First-principles data

r2SCAN+rVV10 gives Br4LaNa2 (space group Imma, No. 74) a formation energy from the elements of -1.82 eV/atom.

r²SCAN gives Ga3La2 (space group Cmce, No. 64) a formation energy from the elements of -0.67 eV/atom.

r²SCAN predicts that La3PdRh (space group P21/c, No. 14) has a formation energy from the elements of -0.68 eV/atom.

r2SCAN+U predicts that Hg2Mn3O8 (space group C2/m, No. 12) has a formation energy from the elements of -1.42 eV/atom.

r²SCAN predicts that Ta3W (space group Cmmm, No. 65) has a formation energy from the elements of -0.03 eV/atom.

r2SCAN+rVV10 predicts that Rb3Sr2Te6U (space group C2/m, No. 12) has a formation energy from the elements of -1.46 eV/atom.

r²SCAN predicts that C6CrCs2FeN6 (space group Fm-3m, No. 225) has a formation energy from the elements of -0.27 eV/atom.

r2SCAN+rVV10 gives NaTlBr2 (space group R-3m) a formation energy from the elements of -1.35 eV/atom.

r2SCAN+U+rVV10 predicts that PbMn5Cl12 (space group C2/m) has a formation energy from the elements of -1.56 eV/atom.

r²SCAN predicts that Co5V (space group Cmmm, No. 65) has a formation energy from the elements of 0.00 eV/atom.

r²SCAN gives BaN4ZnZr2 (space group Cmcm, No. 63) a formation energy from the elements of -1.33 eV/atom.

r²SCAN predicts that F8HfKNa2 (space group P2/m, No. 10) has a formation energy from the elements of -3.22 eV/atom.

r²SCAN predicts that Au2La2SiSn (space group P3m1, No. 156) has a formation energy from the elements of -0.90 eV/atom.

r²SCAN gives Al5BaCu2 (space group Immm, No. 71) a formation energy from the elements of -0.30 eV/atom.

r²SCAN gives PbGaF5 (space group I4/m) a formation energy from the elements of -2.77 eV/atom.

r²SCAN predicts that Mg3Pd2Pt2 (space group C2/m, No. 12) has a formation energy from the elements of -0.66 eV/atom.

r2SCAN+U predicts that CuMn3Ni2O24P6 (space group P1, No. 1) has a formation energy from the elements of -2.05 eV/atom.

r²SCAN predicts that RaPaO2N (space group P4/mmm) has a formation energy from the elements of -2.91 eV/atom.

r2SCAN+rVV10 gives Ba6OS2Se3 (space group C2/m, No. 12) a formation energy from the elements of -2.40 eV/atom.

r²SCAN predicts that Cr3GeRh4 (space group I4/mmm, No. 139) has a formation energy from the elements of -0.29 eV/atom.

r²SCAN gives CoGe2La2 (space group C2/m, No. 12) a formation energy from the elements of -0.68 eV/atom.

r²SCAN gives Fr2ZnFe(CN)6 (space group Fm-3m) a formation energy from the elements of -0.21 eV/atom.

r2SCAN+U+rVV10 gives Cl8Fe2KLi (space group C2/m, No. 12) a formation energy from the elements of -1.41 eV/atom.

r2SCAN+rVV10 gives AsInSr (space group P3m1, No. 156) a formation energy from the elements of -0.86 eV/atom.

r²SCAN predicts that GaNbTa6 (space group Pm-3, No. 200) has a formation energy from the elements of -0.08 eV/atom.

r2SCAN+rVV10 predicts that AgK3Se8Sn3 (space group P4/nbm, No. 125) has a formation energy from the elements of -0.79 eV/atom.

r²SCAN gives BaGa2IrRh (space group P4/nmm, No. 129) a formation energy from the elements of -0.60 eV/atom.

r2SCAN+rVV10 gives AgCl3CsTl (space group P21/m, No. 11) a formation energy from the elements of -1.37 eV/atom.

r²SCAN predicts that F6RbTa (space group R-3, No. 148) has a formation energy from the elements of -3.52 eV/atom.

r2SCAN+U gives Ba2CoTiO6 (space group C2/m) a formation energy from the elements of -2.65 eV/atom.

r²SCAN predicts that Ba2Pd(OH)6 (space group P21/c) has a formation energy from the elements of -1.60 eV/atom.

r²SCAN gives CuGdSe3Sn (space group Cmcm, No. 63) a formation energy from the elements of -1.05 eV/atom.